Calculated properties

| Compound | Space group | System | Method | Remark | Result |
|---|---|---|---|---|---|
| Co3RuSi8 | C2/m, #12 | under an applied pressure of 3 GPa | DFT (PBEsol) | - | density of states within about 0.4 eV of the Fermi level 0.395 states/eV per atom |
| MoTaSe4 | P-6m2, #187 | ε_biax = +1% in the (0001) plane | PBE+D3(BJ) | - | density of states within about 0.2 eV of the Fermi level 0.428 states/eV per atom; energy relative to the unstrained cell 2.489 meV/atom; mean in-plane stress, positive in tension 2.025 GPa |
| Ba2Mn5C4 | Fmm2 | - | DFT (PBE) | - | largest spin moment on one atom 2.620 μB |
| Co7Ge4 | P-6m2, #187 | ε_biax = +1.5% in the (0001) plane | AM05 | - | magnetic moment 0.25 μB per atom |
| PdCoSi | Amm2 | - | DFT (PBE) | doubtful: it includes the strain energy of another functional's geometry | formation energy -0.41 eV per atom |
| Ga4N2PAs | Pm, #6 | - | DFT (PBEsol) | - | lattice constant a 5.929 Å; lattice constant b 3.526 Å; lattice constant c 6.146 Å; density 5.335 g/cm³; mean distance to the nearest neighbour 2.075 Å; β of the conventional cell 90.03 ° |
| ordered HgS0.5Se0.5 | P3m1, #156 | ε_biax = -2% in the (0001) plane | SevenNet-0 (machine-learned potential) | - | volume 28.3 Å³ per atom |
| NbPtS4 | P2/m | at 6 GPa | DFT (PBEsol) | - | volume 16.9 Å³ per atom |
| Pb4S2SeTe | Cmmm, #65 | - | DFT (PBE) | - | volume 30.0 Å³ per atom |
| HfZrN2 | P4mm | -2% biaxial strain in the (001) plane | DFT (PBEsol) | - | lattice constant a 3.128 Å; lattice constant c 13.71 Å; density 11.05 g/cm³; mean distance to the nearest neighbour 2.212 Å; shortest distance from Zr to its first shell of neighbours 2.212 Å; longest distance from Zr to its first shell of neighbours 2.329 Å |
| WNiP2 | P-3m1 | - | DFT (PBEsol) | - | volume 13.2 Å³ per atom |
| As2Sb2SeTe5 | Pm | - | GW (G0W0@PBE) | doubtful: the k-points may have missed a band edge, or a crossing of bands | theoretical smallest direct gap 0.295 eV |
| L10 iron platinum | - | ε_biax = -0.5% in the (001) plane | SevenNet-0 (machine-learned potential) | - | lowest optical phonon at the zone centre (negative if imaginary) 96.94 cm⁻¹ |
| WTeMoO9 | P-3m1, #164 | P-3m1-type order, 0% pairs of dissimilar atoms | r2SCAN meta-GGA | doubtful: it includes the strain energy of another functional's geometry | formation energy -1.75 eV per atom |
| ordered ZnS0.5Se0.5 | P3m1, #156 | ε_[11-20] = +1%, uniaxial | Stillinger-Weber (force field) | - | lowest optical phonon at the zone centre (negative if imaginary) 97.83 cm⁻¹ |
| CoCdO2 | Pmc21, #26 | in the ferromagnetic phase | DFT (PBE) | - | density of states within about 0.4 eV of the Fermi level 0.392 states/eV per atom; spin polarisation near the Fermi level -82.34 %; largest spin moment on one atom 2.530 μB |
| Hf2ZrTiO8 | P-42m | +2.4% biaxial strain in the (001) plane, other dimensions held | HSEsol | - | theoretical band gap 4.96 eV |
| Nb3SnPb2O9 | P-3m1, #164 | ε_biax = +0.8% in the (0001) plane | r2SCAN meta-GGA | - | density of states within about 0.4 eV of the Fermi level 0.354 states/eV per atom; energy relative to the unstrained cell 0.415 meV/atom; mean in-plane stress, positive in tension 0.853 GPa |
| Sr2Ni2O5 | P4/mmm | - | SevenNet-l3i5 (machine-learned potential) | - | bulk modulus 93 GPa |
| BiYNa | I4/mmm, #139 | ε_biax = -3% in the (001) plane | DFT (PBE) | - | volume 28.2 Å³ per atom |
| ordered Ge0.4Si0.6C | P3m1, #156 | ε_biax = -1.5% in the (0001) plane | PET-OMat-S (machine-learned potential) | - | volume 10.9 Å³ per atom |
| Ge7C | P3m1 | -0.8% biaxial strain in the (0001) plane | PET-MAD-S 1.6 (machine-learned potential) | - | energy relative to the unstrained cell 1.428 meV/atom; mean in-plane stress, positive in tension -1.443 GPa |
| CaLiAs | P-62m | - | HSE06 hybrid DFT | - | theoretical smallest direct gap 1.992 eV |
| 4H-Ge | P63/mmc | +2.25% biaxial strain in the (10-10) plane | HSE06 hybrid DFT | - | theoretical smallest direct gap 0.174 eV |